{"compound": "ordered MoSe0.5Te1.5", "space_group": "P3m1, #156", "system": "Br-on-Te substitution (site 1 of 3), 1 in every 12 substituted", "method": "rev-vdW-DF2", "unit-cell parameter a [Å]": 3.465, "cell length c [Å]": 13.73, "average distance from the dopant site to its 3 nearest neighbors [Å]": 2.656, "relative variation of the volume per atom [%]": -1.044}
{"compound": "ordered Ge0.5Sn0.5O2", "space_group": "Cmmm, #65", "system": "Al-on-Ge substitution, 1 in every 4 substituted", "method": "DFT (PBEsol)", "unit-cell parameter a [Å]": 6.466, "unit-cell parameter b [Å]": 6.552, "cell length c [Å]": 3.058, "average distance from the dopant site to its 6 nearest neighbors [Å]": 1.932, "relative variation of the volume per atom [%]": 0.026}
{"compound": "CuZn", "space_group": "R-3m, #166", "method": "DFT-LDA", "unit-cell parameter a [Å]": 2.580, "cell length c [Å]": 12.35, "density [g/cm³]": 9.020, "average nearest-neighbour interatomic distance [Å]": 2.541, "minimum nearest-neighbour distance [Å]": 2.541, "expt.": "CuZn (zhanghengite, Pm-3m): density = 8.32 g/cm³ (calculated from X-ray cell)"}
{"compound": "GaBP2", "space_group": "P3m1, #156", "system": "Mg-on-Ga substitution, 1 in every 9 substituted", "method": "DFT (PBEsol)", "unit-cell parameter a [Å]": 3.467, "cell length c [Å]": 5.984, "average distance from the dopant site to its 4 nearest neighbors [Å]": 2.362, "relative variation of the volume per atom [%]": 0.095}
{"compound": "C11b niobium disilicide", "method": "DFT (PBE)", "unit-cell parameter a [Å]": 3.283, "cell length c [Å]": 8.258, "density [g/cm³]": 5.561, "average nearest-neighbour interatomic distance [Å]": 2.692, "minimum nearest-neighbour distance [Å]": 2.684, "expt.": "NbSi2 (C40, P6222): density = 5.72 g/cm³ (X-ray density)"}
{"compound": "ordered Ta0.25Nb0.75N", "space_group": "Imm2, #44", "method": "DFT (PBEsol)", "unit-cell parameter a [Å]": 2.955, "unit-cell parameter b [Å]": 11.04, "cell length c [Å]": 5.120, "density [g/cm³]": 10.26, "average nearest-neighbour interatomic distance [Å]": 2.186, "minimum nearest-neighbour distance [Å]": 2.178}
{"compound": "stishovite (silicon(IV) oxide)", "system": "+1.2% biaxial strain in the (001) plane", "method": "DFT (PBE)", "unit-cell parameter a [Å]": 4.284, "cell length c [Å]": 2.678, "expt.": "unstrained SiO2 (stishovite, P42/mnm): a = 4.204, c = 2.678 Å"}
{"compound": "InGa2Al3As2P4", "space_group": "P1", "method": "DFT (PBEsol)", "unit-cell parameter a [Å]": 6.831, "unit-cell parameter b [Å]": 6.851, "cell length c [Å]": 6.853}
{"compound": "dibarium stannate (Ba2SnO4)", "space_group": "Pbam, #55", "method": "DFT (r2SCAN)", "unit-cell parameter a [Å]": 6.468, "unit-cell parameter b [Å]": 10.58, "cell length c [Å]": 3.452}
{"compound": "PdGa5", "space_group": "I4/mcm, #140", "system": "In-on-Pd substitution, 1 in every 4 substituted", "method": "DFT (PBEsol)", "unit-cell parameter a [Å]": 6.466, "cell length c [Å]": 10.21, "average distance from the dopant site to its 10 nearest neighbors [Å]": 2.827, "relative variation of the volume per atom [%]": 4.880}
{"compound": "ordered InP0.5Sb0.5", "system": "(11-20)-oriented film, ~8 Å thick, indexed on the ordered crystal's axes", "method": "DFT (PBE)", "unit-cell parameter a [Å]": 6.930, "unit-cell parameter b [Å]": 7.587, "average nearest-neighbour interatomic distance [Å]": 2.760, "geometric thickness (center to center of the outermost atoms) [Å]": 6.335}
{"compound": "Ga2AlP3", "space_group": "I-4m2, #119", "method": "DFT (PBEsol)", "unit-cell parameter a [Å]": 3.854, "cell length c [Å]": 16.33}
{"compound": "anatase titanium(IV) oxide", "system": "+2.4% biaxial strain in the (001) plane", "method": "DFT (PBE)", "unit-cell parameter a [Å]": 3.894, "cell length c [Å]": 9.387, "expt.": "unstrained TiO2 (anatase, I41/amd): a = 3.793, c = 9.512 Å"}
{"compound": "HfZr2CN2", "space_group": "P3m1, #156", "system": "vanadium-on-Hf substitution, 1 in every 4 substituted", "method": "DFT (PBE)", "unit-cell parameter a [Å]": 3.248, "cell length c [Å]": 7.944, "average distance from the dopant site to its 6 nearest neighbors [Å]": 2.266, "relative variation of the volume per atom [%]": -1.694}
{"compound": "In4Ga2P3Sb3", "space_group": "Pmm2, #25", "method": "DFT (PBEsol)", "unit-cell parameter a [Å]": 4.253, "unit-cell parameter b [Å]": 4.303, "cell length c [Å]": 18.25}
{"compound": "sodium manganese(III) oxide (NaMnO2)", "space_group": "P2/c, #13", "system": "Co-on-Mn substitution, 1 in every 8 substituted", "method": "DFT (PBE)", "unit-cell parameter a [Å]": 2.857, "unit-cell parameter b [Å]": 6.342, "cell length c [Å]": 5.646, "average distance from the dopant site to its 4 nearest neighbors [Å]": 1.911, "relative variation of the volume per atom [%]": -0.848}
{"compound": "TiCoNi2Al2", "space_group": "Amm2", "method": "DFT (r2SCAN)", "unit-cell parameter a [Å]": 4.058, "unit-cell parameter b [Å]": 4.049, "cell length c [Å]": 9.007, "density [g/cm³]": 6.242, "average nearest-neighbour interatomic distance [Å]": 2.419, "minimum nearest-neighbour distance [Å]": 2.393}
{"compound": "Zr10Sn7", "space_group": "P-31m", "system": "In substituting for Sn (6-fold site), 1 in 14", "method": "DFT (PBEsol)", "unit-cell parameter a [Å]": 8.587, "cell length c [Å]": 5.861, "average distance from the dopant site to its 6 nearest neighbors [Å]": 2.822, "relative variation of the volume per atom [%]": -0.055}
{"compound": "HfVO4", "space_group": "Cmmm, #65", "method": "DFT (r2SCAN)", "unit-cell parameter a [Å]": 6.498, "unit-cell parameter b [Å]": 6.607, "cell length c [Å]": 3.123, "density [g/cm³]": 7.267, "average nearest-neighbour interatomic distance [Å]": 1.952, "minimum nearest-neighbour distance [Å]": 1.889}
{"compound": "4H-SiC", "space_group": "P63mc", "system": "P substituting for C (site 2 of 2), 1 in 16", "method": "DFT (PBEsol)", "unit-cell parameter a [Å]": 3.116, "cell length c [Å]": 10.20, "average distance from the dopant site to its 4 nearest neighbors [Å]": 2.167, "relative variation of the volume per atom [%]": 3.767}
{"compound": "cubic ZrO2", "space_group": "Fm-3m", "method": "DFT (PBE)", "unit-cell parameter a [Å]": 5.118, "expt.": "a = 5.08 Å (fluorite)"}
{"compound": "Ti2Sb", "space_group": "I4/mmm, #139", "method": "DFT (PBE)", "unit-cell parameter a [Å]": 3.921, "cell length c [Å]": 14.83, "density [g/cm³]": 6.336, "average nearest-neighbour interatomic distance [Å]": 2.785, "minimum nearest-neighbour distance [Å]": 2.773}
{"compound": "ordered HfS0.4Se1.6", "space_group": "P3m1, #156", "method": "PBE+D3(BJ)", "unit-cell parameter a [Å]": 3.700, "cell length c [Å]": 30.09}
{"compound": "ordered Sn0.2Si0.8C", "space_group": "P3m1, #156", "method": "DFT (PBE)", "unit-cell parameter a [Å]": 3.192, "cell length c [Å]": 13.15}